K3Cr3TaSe8 [R-3m] | r2SCAN+rVV10 | mean Bader basin volume (K): 21.1 Å³ | mean Bader basin volume (Cr): 10.9 Å³ | mean Bader basin volume (Ta): 14.1 Å³ | mean Bader basin volume (Se): 31.8 Å³
Sc3Ni7Si4 [C2/m] | r2SCAN | mean Bader basin volume (Sc): 10.1 Å³ | mean Bader basin volume (Ni): 13.7 Å³ | mean Bader basin volume (Si): 14.5 Å³
Zr2Ni9Cu [P4/mmm] | r2SCAN | mean Bader basin volume (Zr): 11.9 Å³ | mean Bader basin volume (Ni): 12.3 Å³ | mean Bader basin volume (Cu): 10.8 Å³
HgSc2Se4 [Fd-3m] | r2SCAN+rVV10 | mean Bader basin volume (Hg): 26.5 Å³ | mean Bader basin volume (Sc): 10.8 Å³ | mean Bader basin volume (Se): 32.5 Å³
Sc6MgZn5 [Immm] | r2SCAN | mean Bader basin volume (Sc): 13.0 Å³ | mean Bader basin volume (Mg): 10.0 Å³ | mean Bader basin volume (Zn): 28.3 Å³
Ca4RhAu [C2/c] | r2SCAN | mean Bader basin volume (Ca): 18.4 Å³ | mean Bader basin volume (Rh): 41.2 Å³ | mean Bader basin volume (Au): 54.8 Å³
La3Ag3Sb4 [I-43d] | r2SCAN+rVV10 | mean Bader basin volume (La): 22.8 Å³ | mean Bader basin volume (Ag): 21.3 Å³ | mean Bader basin volume (Sb): 32.8 Å³
BiPdSe [P3m1] | r2SCAN | mean Bader basin volume (Bi): 25.6 Å³ | mean Bader basin volume (Pd): 19.0 Å³ | mean Bader basin volume (Se): 24.6 Å³
YMnCoGe2 [I-4m2] | r2SCAN | mean Bader basin volume (Y): 15.5 Å³ | mean Bader basin volume (Mn): 13.0 Å³ | mean Bader basin volume (Co): 14.7 Å³ | mean Bader basin volume (Ge): 20.4 Å³
CoInTeO6 [P312] | r2SCAN+U | mean Bader basin volume (Co): 7.1 Å³ | mean Bader basin volume (In): 11.7 Å³ | mean Bader basin volume (Te): 8.4 Å³ | mean Bader basin volume (O): 12.0 Å³
CoNiIr [C2/m] | r2SCAN | mean Bader basin volume (Co): 10.0 Å³ | mean Bader basin volume (Ni): 10.3 Å³ | mean Bader basin volume (Ir): 16.1 Å³
NbNiRhIn [F-43m] | r2SCAN | mean Bader basin volume (Nb): 14.0 Å³ | mean Bader basin volume (Ni): 13.7 Å³ | mean Bader basin volume (Rh): 18.5 Å³ | mean Bader basin volume (In): 15.8 Å³
Pd7As [Fm-3m] | r2SCAN | mean Bader basin volume (Pd): 14.9 Å³ | mean Bader basin volume (As): 15.1 Å³
Li2SrMnCl6 [R3] | r2SCAN+U | mean Bader basin volume (Li): 3.8 Å³ | mean Bader basin volume (Sr): 18.9 Å³ | mean Bader basin volume (Mn): 11.8 Å³ | mean Bader basin volume (Cl): 31.8 Å³
Rh5IrPt4 [P4/mmm] | r2SCAN | mean Bader basin volume (Rh): 13.4 Å³ | mean Bader basin volume (Ir): 14.7 Å³ | mean Bader basin volume (Pt): 15.6 Å³
C6H18Cl2N2O2Zn [P2_1] | r2SCAN+rVV10 | mean Bader basin volume (N): 6.4 Å³ | mean Bader basin volume (H): 6.2 Å³ | mean Bader basin volume (Zn): 11.5 Å³ | mean Bader basin volume (C): 9.5 Å³ | mean Bader basin volume (O): 15.0 Å³ | mean Bader basin volume (Cl): 33.3 Å³
Lu3RuO7 [Amm2] | r2SCAN | mean Bader basin volume (Lu): 11.9 Å³ | mean Bader basin volume (Ru): 9.6 Å³ | mean Bader basin volume (O): 12.8 Å³
Sc3NiPt2In3 [P-62m] | r2SCAN | mean Bader basin volume (Sc): 11.1 Å³ | mean Bader basin volume (Ni): 16.6 Å³ | mean Bader basin volume (Pt): 27.2 Å³ | mean Bader basin volume (In): 21.1 Å³
Ta3ReRu [P4/mmm] | r2SCAN | mean Bader basin volume (Ta): 14.6 Å³ | mean Bader basin volume (Re): 19.7 Å³ | mean Bader basin volume (Ru): 18.3 Å³
Ti5Ir4Cu [P4/mmm] | r2SCAN | mean Bader basin volume (Ti): 9.3 Å³ | mean Bader basin volume (Ir): 21.2 Å³ | mean Bader basin volume (Cu): 16.7 Å³
Sc3TiP4 [Cmmm] | r2SCAN | mean Bader basin volume (Sc): 10.4 Å³ | mean Bader basin volume (Ti): 10.1 Å³ | mean Bader basin volume (P): 25.4 Å³
Sc5Ni [C2/m] | r2SCAN | mean Bader basin volume (Sc): 19.4 Å³ | mean Bader basin volume (Ni): 29.7 Å³
CuAg3Au4 [I4/mmm] | r2SCAN | mean Bader basin volume (Cu): 11.9 Å³ | mean Bader basin volume (Ag): 15.6 Å³ | mean Bader basin volume (Au): 18.7 Å³
BaAg2SiTe3Se [P1] | r2SCAN+rVV10 | mean Bader basin volume (Ag): 23.3 Å³ | mean Bader basin volume (Ba): 28.4 Å³ | mean Bader basin volume (Si): 13.5 Å³ | mean Bader basin volume (Te): 39.3 Å³ | mean Bader basin volume (Se): 33.6 Å³
CsTl2InCl6 [R-3] | r2SCAN+rVV10 | mean Bader basin volume (Cs): 38.5 Å³ | mean Bader basin volume (Tl): 35.2 Å³ | mean Bader basin volume (In): 13.4 Å³ | mean Bader basin volume (Cl): 32.7 Å³
SrPt2GaSi [P4/nmm] | r2SCAN | mean Bader basin volume (Sr): 17.0 Å³ | mean Bader basin volume (Pt): 25.0 Å³ | mean Bader basin volume (Ga): 15.2 Å³ | mean Bader basin volume (Si): 12.7 Å³
NaSrCeBr6 [P-31c] | r2SCAN+U | mean Bader basin volume (Na): 9.6 Å³ | mean Bader basin volume (Sr): 20.3 Å³ | mean Bader basin volume (Ce): 21.1 Å³ | mean Bader basin volume (Br): 43.9 Å³
C28H24O4 [P-1] | r2SCAN+rVV10 | mean Bader basin volume (C): 10.2 Å³ | mean Bader basin volume (H): 6.4 Å³ | mean Bader basin volume (O): 16.5 Å³
Ba2MgF6 [P2_1/c] | r2SCAN | mean Bader basin volume (Ba): 24.2 Å³ | mean Bader basin volume (Mg): 4.3 Å³ | mean Bader basin volume (F): 16.3 Å³
ordered Sr0.5Ca0.5AuIn2 [Amm2] | r2SCAN | mean Bader basin volume (Sr): 19.2 Å³ | mean Bader basin volume (Ca): 15.2 Å³ | mean Bader basin volume (Au): 28.9 Å³ | mean Bader basin volume (In): 26.0 Å³
CsRaVSe4 [P2_1/m] | r2SCAN+rVV10 | mean Bader basin volume (Cs): 38.4 Å³ | mean Bader basin volume (Ra): 31.1 Å³ | mean Bader basin volume (V): 10.7 Å³ | mean Bader basin volume (Se): 38.6 Å³
Rb4VS4 [P4_2/nmc] | r2SCAN+rVV10 | mean Bader basin volume (Rb): 29.7 Å³ | mean Bader basin volume (V): 10.1 Å³ | mean Bader basin volume (S): 39.0 Å³